{"formula": "D023 zirconium trialuminide", "sg": "I4/mmm", "case": "Zr 3d5/2 level", "xc": "HSE06", "binding energy below the Fermi energy [eV]": 177.75}
{"formula": "gamma-tellurium(IV) oxide", "case": "holes in the valence band", "xc": "r2SCAN + SOC", "Seebeck coefficient at 900 K and a carrier concentration of 1e+18 cm⁻³ [μV/K]": 803, "Seebeck coefficient at 900 K and a carrier concentration of 1e+19 cm⁻³ [μV/K]": 604, "Seebeck coefficient at 900 K and a carrier concentration of 1e+20 cm⁻³ [μV/K]": 406, "Seebeck coefficient at 900 K and a carrier concentration of 1e+21 cm⁻³ [μV/K]": 208}
{"formula": "CsCoCl3", "sg": "P63/mmc", "case": "at 300 K", "xc": "r2SCAN+U+rVV10", "wavenumber below which modes carry 50% of the heat in a polycrystal with 100 nm grains [cm⁻¹]": 61, "wavenumber below which modes carry 90% of the heat in a polycrystal with 100 nm grains [cm⁻¹]": 168}
{"formula": "HfTi7N8", "sg": "Fm-3m", "xc": "r²SCAN", "maximum phonon energy [meV]": 82}